compound; space group; case; functional; remark; result
NbAsP; C2/m, no. 12; -; N12; -; B_0 161 GPa
La3SbTe2; Immm, no. 71; -; r2SCAN; -; lowest zone-center optical phonon frequency (negative if imaginary) 54.97 cm^-1
Nb2Ru2CN2; Imm2; -; PBEsol; without LO-TO splitting; highest Γ-point phonon frequency 660 cm^-1
MgCuTe2; Amm2, no. 38; -; PBEsol; -; "Poisson's ratio (Voigt–Reuss–Hill average) 0.327; longitudinal sound speed in the polycrystalline material 3.172 km s⁻¹; shear sound speed (polycrystalline) 1.607 km s⁻¹; Debye temperature Θ_D from the average sound velocity 187.1 K"
Ti4Ta4CrMo; P-1, no. 2; -; optB88-vdW; -; atomic volume 16.7 Å3/atom
ScAl4Sb5; I-4; -; LDA; -; atomic volume 29.5 Å3/atom
ZrNiGeSi; Pmn21, no. 31; -; r2SCAN; -; atomic volume 15.0 Å3/atom
TiV2SiC4; Pmm2; -; HSE06; -; E_form -0.04 eV atom⁻¹
Cs3TaS2Se2; Fmm2; -1% biaxial strain in the (001) plane; DD-r2SCANH; -; calculated lowest direct bandgap 4.577 eV
ordered Ga0.5Al0.5As0.5Sb0.5; Pmm2, no. 25; -; MACE-MPA-0 (machine-learned potential); -; atomic volume 26.5 Å3/atom
TaPt8; I4/mmm; +1.6% uniaxial strain along [100], other dimensions held; r2SCAN; -; lowest zone-center optical phonon frequency (negative if imaginary) 78.11 cm^-1
Ba2ZrGeO6; P4/mmm; -; MS0; -; m_e* 0.32 m_0
Cs2ZnGeCl6; Fm-3m; -; PET-OMAD-S (machine-learned potential); -; E_form -1.45 eV atom⁻¹
LaPtAs; Cmcm, no. 63; -; PBEsol; -; atomic volume 21.9 Å3/atom
MgSbAs; I212121, no. 24; -; PBEsol; -; m_e* 0.15 m_0
SrCa2O3; P-3m1, no. 164; -; SOGGA11; -; calculated lowest direct bandgap 3.857 eV
Al5P2AsN2; I-4m2, no. 119; -; vdW-DF3-opt1; -; atomic volume 16.2 Å3/atom
Al3PAs2; Imm2, no. 44; under an applied pressure of 4 GPa; r2SCAN; -; calculated electronic band gap 1.70 eV
ordered Mg0.75Zn0.25S0.25Te0.75; R3m, no. 160; -; r2SCAN; -; lowest zone-center optical phonon frequency (negative if imaginary) 61.62 cm^-1
LiNbRhTl; F-43m; -; WC; -; m_e* 0.34 m_0
Cu2TiCl6; R3, no. 146; -; rVV10; -; B_0 21 GPa
Hf2PtS4Te2; Cm, no. 8; -; rVV10; -; mean density of states in a window of roughly ±0.4 eV centred on E_F 0.341 states/eV per atom
TaWCo4; Cmmm, no. 65; -; r2SCAN; doubtful: it relaxed to a cell whose proportions differ from the given one's by over 8%; E_form 0.01 eV atom⁻¹
Cu2ZnI4; P-42m; -; GFN1-xTB (tight binding); -; atomic volume 32.8 Å3/atom